Simulation summary

- V4O2H7F [P1]: PBEsol shear modulus (Hill average) 27.37 GPa, Young's modulus (Hill average) 71.86 GPa, highest zone-centre vibration of the computed cell 1720 cm⁻¹, largest spin moment on one atom 1.432 μB, Poisson's ratio (Hill average) 0.313, longitudinal speed of sound in a polycrystal 5.520 km/s
- ScZr5Zn4 [P4/mmm]: HISS calculated band gap 0.00 eV
- W2B [I4/mcm], substitutional Zr impurity at the W site, on 1 of 16 sublattice sites: optB88-vdW density of states within about 0.4 eV of the Fermi level 0.519 states/eV per atom
- Co3Ga2Ge [Cmmm], neutral vacancy on the Co sublattice (next to 6 Co, 4 Ga and 4 Ge), 24-atom supercell: HISS density of states within about 0.4 eV of the Fermi level 0.220 states/eV per atom, spin polarisation near the Fermi level -9.80 %, net spin moment of the cell 11.36 μB, largest spin moment on one atom 1.621 μB
- Sc8C3Se3O [R-3m], B substituting for C, 1 in 6: PBEsol substitution energy 1.14 eV
- hcp Au [P63/mmc], (11-20)-oriented surface, film 4.3 angstroms in thickness: PBEsol (remark: doubtful) density of states within about 0.2 eV of the Fermi level 0.376 states/eV per atom
- SiSn [P3m1], neutral vacancy on the Si sublattice (site 1 of 4), 32-atom cell, Sn-rich growth conditions: r²SCAN+D3(BJ)+SOC (remark: doubtful: it includes the strain energy of another functional's geometry) formation energy 1.92 eV
- TiSn4Se10, neutral vacancy on the Se sublattice (site 5 of 5) in a sheet, 30-atom supercell: r²SCAN+rVV10 work function 5.18 eV
- BaSi2 [P4332], substitutional Pb impurity at the Si site, on 1 of 32 sublattice sites: r2SCAN lattice constant a 6.774 Å, mean distance from the doped site to its 3 nearest neighbours 2.728 Å, change in volume per atom 1.674 %
- MoZn3 [Pm-3m], (111) surface, 4.4 Å film: HSE06 (remark: doubtful) density of states within about 0.2 eV of the Fermi level 0.513 states/eV per atom
- YFe2BSi [I4mm], neutral vacancy on the B sublattice, relative to the pure elements, supercell of 25 atoms: r2SCAN formation energy 2.06 eV
- Ta3RhCo8 [P2/m], substitutional Sc impurity at the Ta site (next to 12 Co), on 1 of 6 sublattice sites: PET-OMat-S (machine-learned potential) substitution energy 0.62 eV
- SmScGe [I4/mmm]: HSE06 calculated band gap 0.00 eV
- tetragonal BiOBr [P4/nmm]: r²SCAN-L calculated widest gap near the Fermi level 2.382 eV, calculated gap between filled and empty levels 2.382 eV; vs measured: band gap 2.75 eV
- alpha-NiMoO4, substitutional Si impurity at the Ni site (site 2 of 2), on 1 of 4 sublattice sites: MVS (remark: doubtful) net spin moment of the cell 4.003 μB, largest spin moment on one atom 1.609 μB
- NbW3S6Se2 [P-6m2], neutral Se-on-S antisite defect (site 1 of 3), 36-atom supercell: rVV10 density of states within about 0.4 eV of the Fermi level 0.238 states/eV per atom